Relaxed structures from a DFT study of an N vacancy near the interface of SiO2 on the polar faces of GaN

They can include metastable forms and reference structures, such as a clean host or a free molecule. Learned potentials proposed many of the starting structures, and made any amorphous part.

A periodic cell (Ga158H12N149O146Si66, charge +3), relaxed in HSE06:
531
Lattice="11.0371 11.4701 0 -11.9201 11.4701 0 0.483 -0.349 25.1699" pbc="T T T"
N -9.171 8.86 0.441
N 2.285 8.862 0.42
N -3.019 7.213 0.508
N -3.443 18.671 0.5
N -6.885 11.121 0.609
N 4.599 11.161 0.596
N -2.099 4.196 0.702
N 3.205 5.729 0.708
N 0.116 6.492 0.711
N -6.066 8.02 0.689
N 5.413 8.013 0.75
N -2.536 15.662 0.709
N -5.658 16.335 0.741
N 5.807 16.364 0.744
N 2.785 17.216 0.716
N -0.313 17.957 0.722
N 1.003 3.477 0.85
N -0.776 9.573 0.828
N 7.729 10.388 0.844
N 1.446 11.942 0.848
N -1.208 21.043 0.832
N -1.164 1.202 0.907
N -3.76 10.358 0.853
N -10.027 11.94 0.852
N -1.609 12.669 0.908
N -4.72 13.396 0.905
N 6.756 13.413 0.903
N 0.57 14.949 0.852
N -7.811 14.197 0.97
N 3.668 14.214 0.966
Ga 4.03 9.409 1.102
Ga 1.869 7.071 1.242
Ga -1.233 7.744 1.244
Ga 7.268 8.576 1.233
Ga -7.402 9.355 1.213
Ga -1.642 19.212 1.246
Ga -3.468 5.446 1.256
Ga 4.982 6.136 1.301
Ga -4.281 8.552 1.318
Ga -10.44 10.098 1.309
Ga 1.011 10.108 1.302
Ga -8.199 12.353 1.348
Ga 3.267 12.386 1.338
Ga -3.899 16.904 1.252
Ga 1.449 18.546 1.256
Ga -2.499 2.448 1.428
Ga 2.752 3.987 1.428
Ga -0.361 4.752 1.351
Ga -5.164 11.582 1.381
Ga 6.32 11.609 1.376
Ga -2.941 13.908 1.433
Ga 2.32 15.486 1.429
Ga -0.792 16.219 1.357
Ga 4.558 17.685 1.365
Ga 0.565 1.709 1.489
Ga -2.031 10.901 1.488
Ga 9.471 10.909 1.486
Ga 0.117 13.186 1.491
Ga -6.04 14.641 1.52
Ga 5.437 14.677 1.521
N 1.899 7.056 3.246
N -1.23 7.783 3.241
N 7.207 8.553 3.249
N -7.389 9.325 3.219
N 4.055 9.361 3.176
N 1.456 18.527 3.246
N -1.673 19.254 3.247
N -0.335 4.734 3.316
N -3.422 5.504 3.252
N 4.975 6.248 3.298
N -6.494 6.264 3.31
Ga 5.398 8.07 3.332
N -4.291 8.542 3.276
N -10.459 10.078 3.279
N 1.015 10.08 3.277
N -5.173 11.597 3.345
N 6.308 11.597 3.349
N -8.244 12.369 3.334
N 3.231 12.375 3.332
N -0.778 16.202 3.32
N -3.868 16.978 3.26
N 0.582 1.685 3.415
N 2.764 3.988 3.37
N -2.066 10.855 3.415
N 9.415 10.852 3.419
N 0.138 13.157 3.417
N -2.971 13.919 3.39
N 8.507 13.917 3.387
N -6.055 14.672 3.442
N 5.425 14.67 3.438
N 2.32 15.46 3.366
Ga 3.195 5.775 3.926
Ga 0.106 6.53 3.895
Ga -2.979 7.268 3.929
Ga -6.067 8.057 3.916
Ga -9.128 8.823 3.924
Ga 2.325 8.824 3.899
Ga -0.751 9.547 3.931
Ga 7.638 10.338 3.945
Ga 4.54 11.11 3.93
Ga 2.775 17.253 3.941
Ga -0.312 17.996 3.889
Ga -3.405 18.731 3.913
Ga -1.171 21.02 3.936
Ga -1.191 1.187 4.008
Ga 0.987 3.48 3.981
Ga -2.111 4.253 3.954
Ga -5.165 5.011 3.973
Ga -3.848 10.318 3.961
Ga -6.937 11.082 3.955
Ga -10.01 11.853 3.958
Ga 1.461 11.86 3.953
Ga -1.634 12.646 4.016
Ga -4.727 13.368 3.997
Ga 6.748 13.391 4.004
Ga -7.841 14.149 3.993
Ga 3.638 14.172 3.988
Ga 0.557 14.952 3.99
Ga -2.541 15.713 3.958
Ga -5.597 16.465 3.959
N 0.98 3.465 5.917
N -2.113 4.25 5.908
N -5.175 5.006 5.922
N 3.221 5.773 5.89
N 0.131 6.527 5.875
N -2.975 7.278 5.895
N -6.055 8.052 5.891
N -9.131 8.832 5.89
N 2.346 8.819 5.88
N -0.745 9.554 5.89
N -3.847 10.321 5.919
N 7.625 10.328 5.918
N -6.936 11.093 5.921
N 4.555 11.091 5.911
N 1.456 11.848 5.917
N -10.031 11.856 5.915
N -4.736 13.376 5.936
N 6.728 13.381 5.945
N 3.637 14.18 5.943
N 0.555 14.933 5.924
N -2.557 15.723 5.914
N -5.609 16.478 5.922
N 2.789 17.237 5.889
N -0.305 17.983 5.868
N -3.418 18.739 5.895
N -1.177 21.028 5.898
N -1.196 1.179 5.959
N -1.633 12.634 5.966
N -7.845 14.17 5.952
Ga -0.345 4.736 6.531
Ga 1.882 7.034 6.529
Ga -1.221 7.789 6.537
Ga -2.08 10.823 6.542
Ga 9.465 10.862 6.546
Ga -2.974 13.919 6.537
Ga 8.493 13.936 6.537
Ga -0.769 16.196 6.532
Ga 1.479 18.512 6.504
Ga -1.579 19.251 6.538
Ga 0.594 1.672 6.565
Ga 2.707 3.944 6.562
Ga -3.431 5.515 6.59
Ga -4.295 8.545 6.566
Ga -7.366 9.31 6.57
Ga 0.948 10.107 6.584
Ga -5.167 11.584 6.566
Ga 6.317 11.62 6.594
Ga -8.273 12.352 6.556
Ga 3.182 12.427 6.56
Ga 0.146 13.151 6.567
Ga -6.051 14.62 6.557
Ga 5.418 14.701 6.556
Ga 2.303 15.481 6.556
Ga -3.854 16.966 6.621
Ga 4.543 17.747 6.569
Ga 0.585 21.554 6.577
Ga 4.883 5.884 6.734
Ga 7.58 8.656 6.735
Ga 3.824 9.583 6.723
N 1.926 7.045 8.444
N 1.482 18.515 8.428
N 0.606 1.667 8.517
N 2.716 4.012 8.495
N -0.339 4.713 8.471
N -1.218 7.798 8.487
N -4.284 8.555 8.528
N -7.355 9.315 8.542
N -2.045 10.807 8.488
N 9.427 10.805 8.49
N -5.159 11.608 8.518
N 6.321 11.606 8.535
N -8.281 12.372 8.503
N 3.203 12.364 8.503
N 0.168 13.134 8.519
N -3.001 13.923 8.46
N 8.478 13.922 8.461
N -6.079 14.704 8.497
N 5.4 14.698 8.499
N 2.272 15.479 8.493
N -0.782 16.183 8.471
N 4.544 17.742 8.53
N -1.667 19.266 8.486
N 0.568 21.561 8.55
N -3.449 5.508 8.551
N 4.982 6.261 8.566
N 7.205 8.558 8.567
N 4.119 9.319 8.56
N 1.018 10.088 8.552
N -3.893 16.978 8.569
Ga 0.137 6.515 9.011
Ga -1.652 12.637 9.014
Ga 9.829 12.65 9.021
Ga -0.277 17.983 9.008
Ga -2.113 4.223 9.131
Ga -6.935 11.127 9.127
Ga -4.753 13.407 9.136
Ga 6.723 13.435 9.141
Ga -7.874 14.188 9.073
Ga 3.607 14.209 9.069
Ga -2.538 15.677 9.139
Ga 1.894 20.264 9.143
Ga 0.962 3.454 9.199
Ga 3.168 5.761 9.227
Ga -2.975 7.283 9.2
Ga -6.021 8.026 9.206
Ga 5.457 8.026 9.225
Ga 2.293 8.78 9.197
Ga -0.746 9.541 9.219
Ga -3.808 10.336 9.165
Ga 7.683 10.383 9.22
Ga 4.554 11.171 9.18
Ga -10.014 11.863 9.236
Ga 1.461 11.871 9.248
Ga 0.534 14.926 9.194
Ga 5.819 16.46 9.243
Ga 2.773 17.244 9.179
Ga -1.167 21.01 9.225
Ga -5.631 16.423 9.296
Ga -3.38 18.722 9.253
N 0.224 6.522 10.87
N 9.791 12.65 10.89
N -1.689 12.653 10.884
N -7.934 14.23 10.948
N 3.544 14.227 10.945
N -0.227 17.99 10.867
N -2.125 4.205 11.063
N 3.219 5.764 11.125
N 2.375 8.8 11.116
N -3.737 10.367 11.105
N 7.742 10.373 11.139
N -6.947 11.15 11.104
N 4.532 11.152 11.129
N -4.799 13.428 11.075
N 6.679 13.428 11.081
N -2.567 15.676 11.068
N 2.781 17.235 11.097
N 1.932 20.271 11.086
N 0.891 3.428 11.21
N -2.972 7.27 11.169
N -5.997 8.052 11.218
N 5.479 8.055 11.209
N -0.69 9.485 11.249
N 0.449 14.897 11.208
N 5.771 16.427 11.248
N -3.412 18.739 11.196
N -9.992 11.878 11.281
N 1.49 11.879 11.287
N -5.704 16.421 11.271
N -1.132 20.952 11.253
Ga -7.351 9.34 11.477
Ga 4.125 9.347 11.515
Ga -0.383 4.845 11.614
Ga -0.817 16.312 11.613
Ga 0.431 1.568 11.714
Ga -1.139 7.591 11.682
Ga -1.946 10.91 11.677
Ga 9.549 10.912 11.699
Ga -5.121 11.625 11.696
Ga 6.361 11.647 11.732
Ga -8.172 12.514 11.745
Ga -0.017 13.041 11.718
Ga -2.999 13.88 11.662
Ga 8.481 13.888 11.665
Ga -6.205 14.574 11.748
Ga 5.273 14.597 11.73
Ga -1.563 19.059 11.703
Ga 2.708 3.982 11.804
Ga -3.465 5.452 11.771
Ga 1.879 6.996 11.813
Ga 3.302 12.533 11.77
Ga 2.27 15.471 11.789
Ga -3.895 16.91 11.796
Ga 1.453 18.471 11.782
Ga -4.213 8.62 11.883
Ga 7.271 8.621 11.904
Ga 1.082 10.045 11.942
Ga 0.661 21.503 11.926
Ga 4.909 6.261 11.98
Ga 4.467 17.741 11.963
O -0.866 6.055 13.048
O -1.308 17.524 13.053
O -0.944 11.82 13.166
O 10.525 11.815 13.177
O -7.047 13.523 13.206
O 4.432 13.516 13.202
H 2.721 3.919 13.329
H 1.654 6.934 13.322
H 2.285 15.388 13.316
H 1.212 18.41 13.292
O -5.268 11.315 13.432
O 8.487 13.441 13.415
O -2.967 13.465 13.418
O 6.183 11.284 13.451
O -3.295 5.3 13.553
O -3.733 16.769 13.574
O -4.076 8.95 13.666
O 7.384 8.932 13.687
O -9.994 9.775 13.663
O 1.485 9.772 13.671
O 4.791 6.401 13.786
O 4.34 17.861 13.778
Si -1.881 5.578 14.248
Si -2.085 12.406 14.246
Si 9.381 12.4 14.252
Si -2.314 17.048 14.261
Si -4.398 10.366 14.392
Si 7.069 10.352 14.415
O -2.962 11.118 14.707
O 8.504 11.109 14.713
Si -6.968 13.893 14.82
Si 4.51 13.892 14.817
O -1.326 4.242 14.936
O 3.14 8.063 14.916
O -5.868 15.102 14.88
O 5.611 15.098 14.875
O 2.692 19.531 14.918
Si -9.092 9.491 14.955
Si 2.383 9.489 14.965
O -7.914 10.616 14.962
O 3.558 10.618 14.972
O -1.76 15.718 14.953
Si 3.921 6.665 15.13
Si 3.478 18.134 15.121
O 2.819 5.469 15.3
O -1.861 6.817 15.281
O -8.42 14.376 15.328
O 3.058 14.374 15.324
O 2.374 16.939 15.298
O -2.301 18.294 15.286
O -0.903 1.682 15.458
O -1.333 13.151 15.458
O 0.977 3.495 15.679
O 6.111 10.246 15.725
O -5.358 10.253 15.702
O -6.498 12.661 15.732
O 4.981 12.66 15.731
O 0.54 14.961 15.685
Si -0.589 3.206 15.931
Si 2.486 4.016 15.931
Si -1.024 14.672 15.939
Si 2.047 15.487 15.93
O -4.109 5.829 16.027
Si -6.731 11.072 15.979
Si 4.739 11.075 15.989
O -4.551 17.302 16.035
Si -5.147 15.777 16.172
Si 6.33 15.776 16.168
O 1.525 9.569 16.312
O 1.086 21.059 16.302
Si -2.965 6.932 16.447
O -6.702 6.768 16.529
O 4.778 6.769 16.536
Si -3.406 18.405 16.451
O -3.293 8.508 16.666
O 8.187 8.51 16.671
O -4.019 14.761 16.706
O 7.457 14.759 16.702
O -0.986 9.854 16.855
O -1.426 21.328 16.853
O -6.302 15.904 17.302
O 5.175 15.905 17.298
O -1.138 3.353 17.461
O 2.617 4.121 17.51
Si -2.46 9.636 17.497
Si 0.48 9.581 17.515
Si 9.023 9.639 17.498
O -7.228 10.799 17.488
O 4.237 10.809 17.498
O -1.576 14.814 17.468
O 2.183 15.59 17.509
Si 0.045 21.059 17.508
O -3.37 10.958 17.685
O 8.112 10.96 17.686
Si 5.265 5.923 17.857
O -2.37 6.452 17.868
Si 4.823 17.396 17.852
O -2.81 17.923 17.872
Si -2.664 3.197 18.044
Si -3.103 14.662 18.049
O 0.525 8.153 18.299
O 0.093 19.63 18.288
O -10.592 10.788 18.538
O 0.887 10.783 18.539
O -4.881 6.418 18.68
O 6.597 6.415 18.686
O -3.347 13.278 18.82
O 8.133 13.281 18.816
Si 2.744 4.858 18.921
O 4.059 5.812 18.918
Si 2.302 16.334 18.917
O 3.618 17.284 18.914
O -2.094 9.193 19.016
O 9.39 9.197 19.019
Si -7.034 11.279 19.022
Si 4.443 11.286 19.03
Si -3.908 11.776 18.992
Si 7.572 11.782 18.99
O -3.13 4.349 19.092
Si -3.352 5.956 19.061
O -3.568 15.818 19.096
Si -3.793 17.423 19.061
O 1.456 5.79 19.216
O -5.495 11.733 19.155
O 5.984 11.732 19.153
O 1.012 17.265 19.207
O -7.925 12.61 19.285
O 3.556 12.617 19.302
Si 0.985 7.288 19.591
Si 0.549 18.766 19.582
O 2.909 3.642 19.949
O 2.457 15.118 19.948
O -7.446 10.032 20
O 4.035 10.034 20.006
Si -10.726 11.323 20.066
Si 0.747 11.324 20.064
O 2.26 8.037 20.242
O 1.821 19.508 20.241
O 1.647 1.391 20.285
O -3.322 11.079 20.339
O 8.157 11.085 20.338
O 1.198 12.863 20.28
Si -8.794 13.556 20.279
Si 2.674 13.564 20.284
Si -2.047 10.098 20.364
Si 9.434 10.107 20.364
O -2.885 6.609 20.454
O -0.779 11.086 20.512
O 10.703 11.088 20.517
O -3.33 18.082 20.453
O -0.252 7.132 20.649
O -0.696 18.62 20.634
Si -8.605 9.366 20.928
Si 2.869 9.368 20.923
O 1.691 10.463 21.049
O -9.786 10.46 21.05
Si -1.717 7.359 21.285
Si -2.159 18.84 21.27
O -2.014 8.94 21.477
O -2.472 20.417 21.48
O -7.967 13.657 21.666
O 3.489 13.673 21.677
O -6.563 11.511 22.335
O 4.914 11.537 22.32
O -8.232 8.926 22.459
O 3.241 8.926 22.459
O -1.821 6.753 22.817
Si -7.091 12.944 22.793
Si 4.377 12.966 22.797
O -2.262 18.231 22.802
O -5.745 8.96 23.416
O 4.94 4.492 23.511
O -0.412 4.585 23.549
O 2.331 5.061 23.544
O 1.11 7.654 23.512
O 5.705 8.987 23.515
O 4.492 15.965 23.496
O 0.689 19.121 23.529
O -1.699 2.228 23.633
O -3.11 4.416 23.641
O -5.88 13.71 23.567
O -2.148 13.712 23.631
O 5.584 13.719 23.586
O -0.856 16.075 23.557
O 1.897 16.509 23.568
O -4.503 6.563 23.66
O 6.972 6.575 23.677
Si 2.27 8.713 23.75
O -3.547 15.916 23.657
O 1.133 1.192 23.752
O 4.286 6.916 23.835
O -3.164 8.636 23.841
O 9.932 10.645 23.84
Ga -5.871 10.699 23.77
O -1.568 10.652 23.849
Ga 5.624 10.751 23.753
O -4.13 11.228 23.831
O 7.372 11.231 23.797
O 0.675 12.671 23.752
O 3.833 18.393 23.812
Si 1.863 20.171 23.771
Ga 0.757 5.902 23.903
Si -2.949 7.051 23.932
O 8.311 8.629 23.875
O -9.82 10.199 23.885
O 1.634 10.209 23.874
Ga -5.303 15.452 23.935
Ga 0.34 17.37 23.917
Si -3.38 18.506 23.921
Si -1.686 3.769 24.044
O -8.21 12.504 23.955
O 3.261 12.496 23.953
Si -2.12 15.249 24.049
Ga 6.166 15.484 23.952
Ga -0.612 0.895 24.088
Si 3.777 5.384 24.071
Si -5.738 7.56 24.087
Si 5.74 7.559 24.113
Ga -1.072 12.367 24.091
Si 3.345 16.862 24.085
Si 8.463 10.176 24.235
Si -3.034 10.167 24.252
Si -9.595 11.747 24.259
Si 1.868 11.757 24.253
H 1.495 3.067 24.998
H -0.356 9.35 24.983
H 7.211 13.038 25.048
H 1.062 14.545 25
H -0.775 20.815 24.986
H -4.264 13.007 25.05
H -7.25 13.857 25.125
H 4.241 13.885 25.122
